DFT-HSE06 run on InGaF6 (space group R-3) finished: computed smallest direct band-gap energy Eg,dir = 7.04 eV, computed SOC-corrected band gap = 6.96 eV
DFT-HSE06 run on Au3Pt9Sb16Y3Zr9 (space group #146) finished: computed smallest direct band-gap energy Eg,dir = 1.18 eV, computed SOC-corrected band gap = 0.97 eV